When a Pb₃Sn₂SeTe₄(010) slab [Imm2] (12.6 Å film) is calculated with DFT-HSE06, the average nearest-neighbor distance ⟨dNN⟩ is 2.964 Å, the separation of the film's two opposite outermost atomic planes is 10.16 Å and the closest atom–atom distance is 2.847 Å.
We ran DFT-r2SCAN on an Ag₂Cu₅(11-20) slab [R-3m] (6.7 Å film) and found that its average nearest-neighbor distance ⟨dNN⟩ is 2.481 Å, its separation of the film's two opposite outermost atomic planes is 5.895 Å and its closest atom–atom distance is 2.380 Å.
When the (010) surface of Mg2Pb2Se3Te [P1] (4.2 Å film) is calculated with DFT-HSE06, the average nearest-neighbor distance ⟨dNN⟩ is 2.631 Å, the separation of the film's two opposite outermost atomic planes is 3.264 Å and the closest atom–atom distance is 2.498 Å.
When a (100)-oriented film of VWRu (about 8 Å thick, with Fe for the outermost Ru) is calculated with DFT-PBEsol, the average nearest-neighbor distance ⟨dNN⟩ is 2.468 Å, the distance between the outermost atomic planes is 5.895 Å and the separation between a replacement atom and the closest atom in the rest of the thin film is 2.384 Å.
When a sheet of Bi2In2Sb2Te9 [C2/m] (2 layers) is calculated with r2SCAN+D3(BJ), the average nearest-neighbor distance ⟨dNN⟩ is 2.975 Å, the distance between the outermost atomic planes is 17.72 Å and the mean interlayer spacing ⟨d⟩ is 10.33 Å.
When a (0001)-oriented film of Mg₄PdAu₂ (about 15 Å thick (on the ordered crystal's own axes), with Al for the outermost Mg) is calculated with DFT-PBEsol, the average nearest-neighbor distance ⟨dNN⟩ is 2.655 Å, the distance between the outermost atomic planes is 12.10 Å and the separation between a replacement atom and the closest atom in the rest of the thin film is 2.508 Å.
When a Mg₇In₂(0001) slab [P-31m] (7.8 Å film) is calculated with DFT-r2SCAN, the average nearest-neighbor distance ⟨dNN⟩ is 3.182 Å, the separation of the film's two opposite outermost atomic planes is 5.216 Å and the closest atom–atom distance is 3.178 Å.
When a TaNbMoMn(110) slab [P4mm] (8.8 Å film) is calculated with DFT-r2SCAN (remark: doubtful: the cells may be in different spin or electronic states, so their differences needn't come from the stated change), the average nearest-neighbor distance ⟨dNN⟩ is 2.592 Å, the separation of the film's two opposite outermost atomic planes is 6.716 Å and the closest atom–atom distance is 2.473 Å.